Calculated properties

* the reaction Rh(acac)(CO)2* → Rh(CH3C(O)CHC(CH2)O)(CO)2* + H* on Rh(211) precovered with 11.2 H per nm², 1.78 nm² cell, acac: acetylacetonate: harmonic transition-state theory on r2SCAN+rVV10//rev-vdW-DF2 (remark: the same calculation in rev-vdW-DF2 missed its lab check on clean surfaces' barriers; the barrier may be too high, as the path starts above the reactants' lowest state; the slab's lower magnetic state isn't used; may be too fast, as any rise to the separated fragments isn't counted) log10 of the forward rate coefficient in s⁻¹ at 200 °C 5.2, log10 of the forward rate coefficient in s⁻¹ at 300 °C 6.4, log10 of the forward rate coefficient in s⁻¹ at 400 °C 7.3, decadic logarithm of the reactive sticking coefficient at 300 °C in the absence of blocking by the layer 0.0
* amorphous ternary oxide containing indium and gallium in a mole ratio of 1 to 1, O atom (bonded to 3 In and 1 Ga; 3.93 Å from the defect) at an O vacancy holding one H (charge -1; as H on metal; the missing O was bonded to 2 In and 1 Ga; nearest metals Ga at 1.5 Å, In at 1.8 Å, In at 2.3 Å, Ga at 3.0 Å and Ga at 3.3 Å): LAK on r2SCAN geometries (remark: such values missed their lab check; a learned potential made the glass; it may ionize in a larger cell; metals trap two of the electrons, and in HSE06 such forms are almost never as stable as charge +1) ¹⁷O C_Q 2.95 MHz
* cubic Y2O3, substitutional Cu on the Y site, Y site with O coordination number 6 and average bond distance 2.28 Å, supercell moment 1 μB for charge +1, 2 μB for charge 0, metastable atomic arrangement for charge 0: r2SCAN meta-GGA (remark: a lower electronic state was found; one vibration describes it poorly; from an extrapolated curve; such values missed their lab check) Huang–Rhys factor S for relaxation in charge state +1 from the geometry of charge state 0 37
* Si2N2O, O PKA, sinoite structure with c < b < a, coordination 2 Si, 200-atom supercell at 0 K, recoil ≈3° away from [100], 18° from the nearest bond vector, path missing the Si atom 1.6 Å ahead by 0.5 Å, one trajectory with a 35.7 eV recoil: RPBE on r2SCAN geometries (remark: not checked against measurements) trajectory's peak potential energy above that of the defect-free crystal 26.37 eV
* Ru(0001), with a quarter layer of O in hcp hollows (2×2), C atom (in C8H20N2Si; bonded to 3 H and C; C-C 1.53 Å; one of 5 alike) of reacted SiH2(NHtBu)2 (split into C8H20N2Si (on O and Ru) and 2 × H (on Ru)), coverage 0.57 per nm²: RPBE ΔSCF on r2SCAN+rVV10 geometries (remark: its lab check passed, but had no case like this; other products may be lower) EB(C 1s) (EF = 0, calibrated to one experimental line) 284.60 eV
* amorphous ternary oxide containing gallium and zinc in a mole ratio of 1 to 1, Zn atom (bonded to 5 O at 1.96 to 2.21 Å), defect-free, melt-quenched sample 8: r2SCAN with semicore states (remark: such values missed their lab check; a learned potential made the glass) ⁶⁷Zn quadrupole coupling C_Q (eQV_zz/h) -24.5 MHz
* aminated monoclinic HfO2(001), with 3.8 bridging NH2 and 3.8 bridging OH per nm², surface N atom (bonded to 3 H and Hf; 1.0 Å above the adsorbate-free surface's top heavy atom) beside reacted HF (split into F (on Hf) and H (on N)), coverage 0.95 per nm²: r2SCAN ΔSCF on r2SCAN+rVV10 geometries (remark: its lab check passed, but had no case like this; the surface is metastable, as it has a lower form; other products may be lower) N 1s BE (vs. E_vac of the adsorbate-free surface, one-point calibration to experiment) 405.15 eV
* 4H-SiC, C vacancy next to substitutional vanadium on the Si site, 4H polytype, charge -2, spin 1/2, on the hexagonal site of C and the quasi-cubic site of Si, about Cs symmetry, nucleus: V with 3 C at 2.12 to 2.26 Å and 3 Si at 2.49 to 2.59 Å, part of the defect and with the most spin: PBEsol on HSE06 geometries Voronoi spin population of the atom 0.939 electrons